DFT results

Task: estimate the GGA-PBEsol result for the (0001) surface plane of MoZn<sub>3</sub> (P6<sub>3</sub>/mmc, no. 194) (11.1 Å film).
Answer: surface energy σ 1.9 J/m²

Q: What does MACE-MPA-0 (machine-learned potential) give for the (11-20) surface plane of Ni<sub>3</sub>Pt (R-3m, no. 166) (6.5 Å film)?
A: The surface energy σ is 2.3 J/m².

Task: estimate the PET-MAD-S 1.6 (machine-learned potential) result for the (11-20) surface plane of ordered YAs<sub>0.5</sub>Sb<sub>0.5</sub> (P6<sub>3</sub>/mmc, no. 194) (4.2 Å film).
Answer: surface energy σ 0.9 J/m²

Task: estimate the BLYP result for the (110) surface plane of ordered Mg<sub>0.5</sub>Zn<sub>0.5</sub>Ag (Fm-3m, no. 225) (6.8 Å film) (remark: doubtful: it includes the strain energy of another functional's geometry).
Answer: surface energy σ 0.4 J/m²